First-principles data

BaRuZnP, (100)-cut slab, thickness t ≈ 8 Å (ordered-cell indices), Fe substitution at the outermost Ru sites | HSE06 (remark: doubtful) | work function 2.4 eV
LiNbO3-type ZnTiO3 [R3c], Be substituting for Zn, 1 in 8 | HSE06 | calculated maximum gap around the Fermi energy 4.581 eV | calculated E_LUMO − E_HOMO 4.581 eV; vs measured: undoped ZnTiO3 (R-3): band gap = 3.06 eV
La2Zr2BiSb [Fmm2] | vdW-DF-cx | DOS within ~0.4 eV of EF 1.123 states/eV per atom
Mg2C3 [Pnnm], Ga substituting for Mg, 1 in 12 | r2SCAN | ΔE_sub 2.6 eV
Sr9CaSi6 [C2/m], Ba substituting for Sr (Ba(Sr)) (4-fold site), sublattice concentration 1/18 | GAM | DOS within ~0.4 eV of EF 0.665 states/eV per atom
Rh2Pt [P-3m1], (0001)-oriented surface, film thickness 6.6 Å | SevenNet-l3i5 (machine-learned potential) | surface energy per unit area 1.6 J m-2
RbKCdO2 [I4mm], (100) surface, 8.0 Å film | PBEsol | E_vac − E_CBM 1.6 eV
AuCrTe2 [R-3m] | PET-OMat-S (machine-learned potential) (remark: without LO-TO splitting) | ω_max(Γ) 240 1/cm